Computed values

PBE predicts that Au_Rh in cubic Al3Rh (Pm-3m) (1 in 8) has a N(E) within ~0.4 eV of EF of 0.344 states/eV per atom.